DFT results

monoclinic Sr2GaSiP (P2_1/m, no. 11); r2SCAN+rVV10; rms vibrational amplitude of Sr in the a direction at 298 K: 0.127 Å; rms vibrational amplitude of Sr in the b direction at 298 K: 0.102 Å; rms displacement of Sr along c at 298 K: 0.106 Å; rms vibrational amplitude of Ga in the a direction at 298 K: 0.102 Å; rms vibrational amplitude of Ga in the b direction at 298 K: 0.101 Å; rms displacement of Ga along c at 298 K: 0.110 Å
monoclinic ordered MnSe1.5S0.5 (Pm, no. 6); r2SCAN+rVV10; rms vibrational amplitude of Mn in the a direction at 298 K: 0.085 Å; rms vibrational amplitude of Mn in the b direction at 298 K: 0.083 Å; rms displacement of Mn along c at 298 K: 0.111 Å; rms vibrational amplitude of Se in the a direction at 298 K: 0.093 Å; rms vibrational amplitude of Se in the b direction at 298 K: 0.090 Å; rms displacement of Se along c at 298 K: 0.107 Å
monoclinic Ba2GeO4 (P2_1/m, no. 11); r2SCAN; rms vibrational amplitude of Ba in the a direction at 298 K: 0.107 Å; rms vibrational amplitude of Ba in the b direction at 298 K: 0.151 Å; rms displacement of Ba along c at 298 K: 0.094 Å; rms vibrational amplitude of Ge in the a direction at 298 K: 0.091 Å; rms vibrational amplitude of Ge in the b direction at 298 K: 0.104 Å; rms displacement of Ge along c at 298 K: 0.092 Å
LiSCN (Pnma); r2SCAN+rVV10; rms vibrational amplitude of N in the a direction at 298 K: 0.134 Å; rms vibrational amplitude of N in the b direction at 298 K: 0.177 Å; rms displacement of N along c at 298 K: 0.122 Å; rms vibrational amplitude of S in the a direction at 298 K: 0.128 Å; rms vibrational amplitude of S in the b direction at 298 K: 0.150 Å; rms displacement of S along c at 298 K: 0.117 Å
rhombohedral Cs2LiScCl6 (R-3m, no. 166); r2SCAN+rVV10; rms displacement of Cl along c at 298 K: 0.141 Å; r.m.s. amplitude of thermal vibration of Cl transverse to the c-axis at T = 298 K: 0.141 Å
orthorhombic Ca3SbP (Pmmn, no. 59); r2SCAN+rVV10; rms vibrational amplitude of P in the a direction at 298 K: 0.093 Å; rms vibrational amplitude of P in the b direction at 298 K: 0.090 Å; rms displacement of P along c at 298 K: 0.093 Å
monoclinic Sr6MgRu2O12 (C2/m, no. 12); r2SCAN; rms vibrational amplitude of Sr in the a direction at 298 K: 0.086 Å; rms vibrational amplitude of Sr in the b direction at 298 K: 0.087 Å; rms displacement of Sr along c at 298 K: 0.071 Å; rms vibrational amplitude of Mg in the a direction at 298 K: 0.063 Å; rms vibrational amplitude of Mg in the b direction at 298 K: 0.063 Å; rms displacement of Mg along c at 298 K: 0.075 Å
orthorhombic Ba5(BO3)3(CN) (C222_1, no. 20); r2SCAN; rms vibrational amplitude of Ba in the a direction at 298 K: 0.096 Å; rms vibrational amplitude of Ba in the b direction at 298 K: 0.105 Å; rms displacement of Ba along c at 298 K: 0.102 Å; rms vibrational amplitude of B in the a direction at 298 K: 0.090 Å; rms vibrational amplitude of B in the b direction at 298 K: 0.099 Å; rms displacement of B along c at 298 K: 0.097 Å
orthorhombic SrSbO2Cl (Cmcm, no. 63); r2SCAN; rms vibrational amplitude of O in the a direction at 298 K: 0.088 Å; rms vibrational amplitude of O in the b direction at 298 K: 0.114 Å; rms displacement of O along c at 298 K: 0.084 Å; rms vibrational amplitude of Cl in the a direction at 298 K: 0.130 Å; rms vibrational amplitude of Cl in the b direction at 298 K: 0.126 Å; rms displacement of Cl along c at 298 K: 0.108 Å
CsTmZnSe3 (Cmcm); r2SCAN+rVV10; rms vibrational amplitude of Zn in the a direction at 298 K: 0.111 Å; rms vibrational amplitude of Zn in the b direction at 298 K: 0.129 Å; rms displacement of Zn along c at 298 K: 0.099 Å; rms vibrational amplitude of Se in the a direction at 298 K: 0.098 Å; rms vibrational amplitude of Se in the b direction at 298 K: 0.107 Å; rms displacement of Se along c at 298 K: 0.098 Å
orthorhombic CaBi2Ta2O9; r2SCAN; rms vibrational amplitude of Ta in the a direction at 298 K: 0.062 Å; rms vibrational amplitude of Ta in the b direction at 298 K: 0.055 Å; rms displacement of Ta along c at 298 K: 0.055 Å; rms vibrational amplitude of O in the a direction at 298 K: 0.086 Å; rms vibrational amplitude of O in the b direction at 298 K: 0.085 Å; rms displacement of O along c at 298 K: 0.090 Å
orthorhombic Sc3CuO (Cmcm, no. 63); r2SCAN; rms vibrational amplitude of O in the a direction at 298 K: 0.080 Å; rms vibrational amplitude of O in the b direction at 298 K: 0.082 Å; rms displacement of O along c at 298 K: 0.077 Å